When As1 Rb3 (P6_3/mmc) is calculated with r²SCAN+rVV10, the bulk elastic modulus is 13 GPa.

When Al3 Au1 La3 (C2/m) is calculated with DFT (r2SCAN), the bulk elastic modulus is 50 GPa.

We ran r²SCAN+U+rVV10 on Fe1 H10 N4 O8 S2 (P-1) and found that its bulk elastic modulus is 45 GPa.

When Co3 Pt2 Rh2 (C2/m) is calculated with DFT (r2SCAN), the bulk elastic modulus is 223 GPa.

We ran DFT (r2SCAN) on Ag3 Mg2 Zn1 (Cmmm) and found that its bulk elastic modulus is 78 GPa.

We ran DFT (r2SCAN) on Ca1 Ni2 Zn2 (I4/mmm) and found that its bulk elastic modulus is 86 GPa.

We ran r²SCAN+rVV10 on F10 Sb1 V1 (P-1) and found that its bulk elastic modulus is 15 GPa.

We ran DFT (r2SCAN) on Ir1 La1 Ni1 Y1 (Amm2) and found that its bulk elastic modulus is 83 GPa.

We ran DFT (r2SCAN) on Al1 La1 Pd1 Zn2 (Imm2) and found that its bulk elastic modulus is 85 GPa.

We ran DFT (r2SCAN) on Ag4 Mg5 Zr1 (P4/mmm) and found that its bulk elastic modulus is 70 GPa.

We ran DFT (r2SCAN) on TiIr2Pt (P4/mmm) and found that its bulk elastic modulus is 304 GPa.

When C1 In1 La2 Y1 (P4/mmm) is calculated with DFT (r2SCAN), the bulk elastic modulus is 65 GPa.

When Ga1 Hf1 Zn2 (P4/mmm) is calculated with DFT (r2SCAN), the bulk elastic modulus is 118 GPa.

When Hf3 N2 Zn1 (P6_3/mmc) is calculated with DFT (r2SCAN), the bulk elastic modulus is 182 GPa.

We ran r²SCAN+rVV10 on Se3 Tl2 Zr1 (P2_1/m) and found that its bulk elastic modulus is 35 GPa.

We ran DFT (r2SCAN) on C1 Ni1 Pt1 Y2 (P4/mmm) and found that its bulk elastic modulus is 129 GPa.

We ran r²SCAN+rVV10 on ordered Sr3As0.5P1.5 (P2_1/c) and found that its bulk elastic modulus is 33 GPa.

When C9H13NOS2 (P2_1/m) is calculated with r²SCAN+rVV10, the bulk elastic modulus is 12 GPa.

We ran DFT (r2SCAN) on BaSr2Ga2Ge2 (Immm) and found that its bulk elastic modulus is 44 GPa.

We ran DFT (r2SCAN) on Cr1 Rh7 (Fm-3m) and found that its bulk elastic modulus is 258 GPa.

We ran DFT (r2SCAN) on Ni7 Rh3 (C2/m) and found that its bulk elastic modulus is 225 GPa.

When Cu6 Sb2 Sr1 (P4/mmm) is calculated with DFT (r2SCAN), the bulk elastic modulus is 68 GPa.

When F2 Mn1 Ni1 O2 (P2/c) is calculated with r²SCAN+U, the bulk elastic modulus is 155 GPa.

We ran r²SCAN+rVV10 on C9H19NO7 (P1) and found that its bulk elastic modulus is 20 GPa.

When Ba2 Cl7 Eu1 (P2_1/c) is calculated with r²SCAN+rVV10, the bulk elastic modulus is 34 GPa.

We ran r²SCAN+rVV10 on C6H7BrO4 (P-1) and found that its bulk elastic modulus is 11 GPa.

We ran DFT (r2SCAN) on Hf2 Se4 Ti1 (C2/m) and found that its bulk elastic modulus is 71 GPa.

When Al5 Ca5 In1 (P-6m2) is calculated with DFT (r2SCAN), the bulk elastic modulus is 44 GPa.

When Ag1 Ca3 In1 (Cmcm) is calculated with DFT (r2SCAN), the bulk elastic modulus is 30 GPa.

We ran DFT (r2SCAN) on Bi2 Rh1 Ti6 (P-62m) and found that its bulk elastic modulus is 107 GPa.

When Mn1 Na6 Se4 (P6_3mc) is calculated with r²SCAN+rVV10, the bulk elastic modulus is 29 GPa.

When Mo1 Pt6 Zn1 (P4/mmm) is calculated with DFT (r2SCAN), the bulk elastic modulus is 256 GPa.